DFT results

CuAgCl2 (P-4m2)
functional: DFT (PBEsol)
remark: doubtful: the cell and its end members may not have kept one structure
E_mix (ref. CuCl and AgCl, both F-43m): 3.467 meV/atom